Simulation summary

Cs2YbBrCl3 (space group I4mm, #107) | r2SCAN+rVV10 | number of electrons in occupied 4p states per Br atom 5.6 | Br 4p-band center vs. VBM (occupied states) -4.93 eV | number of electrons in occupied 3p states per Cl atom 5.6 | Cl 3p-band center vs. VBM (occupied states) -5.92 eV
Mg4Zn2In (space group R-3m, #166) | r²SCAN | g(E_F) 0.38 per eV per atom
Hf4In2BN (space group P-3m1) | r²SCAN | mean Bader charge on hafnium atoms 1.52 e | mean Bader charge on indium atoms -0.91 e | mean Bader charge on boron atoms -2.19 e | mean Bader charge on nitrogen atoms -2.05 e
LiHfSnS4 (space group Imma, #74) | r²SCAN | λ_dip (reflectance) 420 nm | minimum reflectance of the dip 21 %
LaSiP (space group Cmcm) | r²SCAN | interband ε_2 at 0.5 eV 11 | interband ε_2 at 0.75 eV 2.9 | interband ε_2 at 1 eV 3.1 | interband ε_2 at 1.25 eV 5.4 | interband ε_2 at 1.5 eV 5.4 | interband ε_2 at 2 eV 7.6
Ce2Pt3ZnSi4 (space group P-4m2, #115) | HSE | calculated E_gap 0.00 eV
Ra2CrTaO6 (space group Fm-3m, #225) | r2SCAN+U | highest spin moment in any atom-centred sphere 2.49 Bohr magnetons
Y4PtTeS2 (space group P2/m) | r²SCAN | partial DOS of Y 4d states at E_F per eV and Y atom 0.93 | partial DOS of Pt 5d states at E_F per eV and Pt atom 0.14 | partial DOS of Te 5s states at E_F per eV and Te atom 0.007 | partial DOS of Te 5p states at E_F per eV and Te atom 0.11 | partial DOS of S 3p states at E_F per eV and S atom 0.084
YSc3Hf (space group Pmma, #51) | r²SCAN | total magnetic moment per atom 0.00 μB per atom
Al(OH)2I·2H2O (space group C2/c, #15) | r2SCAN+rVV10 | size of the I NMR quadrupolar coupling C_Q 89.4 MHz | max. NQR freq. (I) 25.1 MHz
Sc2MgGaC (space group P4/mmm, #123) | r²SCAN | volume-specific absorption cross-section σ_abs/V of a small sphere in H₂O (400–700 nm) 16 μm²/μm³ | volume-specific absorption cross-section σ_abs/V of a small sphere in H₂O (700–1350 nm) 9.1 μm²/μm³
SrAu9Sn2 (space group R-3m) | r²SCAN | interband ε_2 at 3 eV 11 | interband ε_2 at 5 eV 5.1
Ca3Rh4Sn2 (space group C2/m, #12) | r²SCAN | real part of the relative permittivity at 633 nm -2.9 | imaginary dielectric function ε_2(633 nm) 14
Pd7SnAs2 (space group I4/mmm, #139) | r²SCAN | number of electrons in occupied 4d states per Pd atom 9.2 | normalized first moment of the occupied Pd 4d projected density of states about E_F -3.33 eV | number of electrons in occupied 5s states per Sn atom 1.4 | normalized first moment of the occupied Sn 5s projected density of states about E_F -8.10 eV | number of electrons in occupied 5p states per Sn atom 2.5 | normalized first moment of the occupied Sn 5p projected density of states about E_F -4.23 eV
Sr2SnMoO6 (space group P2_1/c, #14) | r²SCAN | mean Bader charge on strontium atoms 1.62 e | mean Bader charge on tin atoms 2.56 e | mean Bader charge on molybdenum atoms 2.29 e | mean Bader charge on oxygen atoms -1.35 e
Y2Ir3Al9 (space group Cmcm) | r²SCAN | volume-specific absorption cross-section σ_abs/V of a small sphere in H₂O (400–700 nm) 9.4 μm²/μm³ | volume-specific absorption cross-section σ_abs/V of a small sphere in H₂O (700–1350 nm) 6.1 μm²/μm³
Rb4NaF6 (space group R-3c) | HSE | calculated band gap in one spin channel 8.57 eV
Fe2CoPt (space group P4/mmm, #123) | r²SCAN | spectral width of the indefinite-permittivity range 0.05 eV | interband ε_2 averaged over 800–2500 nm 53
Gd(SH)S (space group P2_1/m, #11) | r²SCAN | mean Bader charge on gadolinium atoms 1.96 e | mean Bader charge on hydrogen atoms 0.00 e | mean Bader charge on sulfur atoms -0.98 e
Cr3PdB3 (space group Cmcm, #63) | r²SCAN | shear modulus of elasticity 126 GPa | elastic modulus 302 GPa | Poisson's ratio σ 0.20 | density 6.96 g cm⁻³ | B 168 GPa | universal anisotropy index A^U 0.76
Sr2Pd4InAs3 (space group P-4m2) | r²SCAN | reflectivity (450 nm) 23 % | reflectivity (550 nm) 57 % | reflectivity (633 nm) 60 % | reflectivity (650 nm) 61 %
CsRb3O2 (space group Pn-3m, #224) | r2SCAN+rVV10 | E_hull 25 meV per atom | atomization energy per atom 2.61 eV atom⁻¹ | density 4.44 g cm⁻³
Na3Cu(AsO4)(CO3) (space group P2_1/m, #11) | r2SCAN+U | volume per atom 12.0 Å^3/atom
Fe6RhIr3 (space group P21/m) | r²SCAN | site-projected magnetic moment of Rh 1.11 Bohr magnetons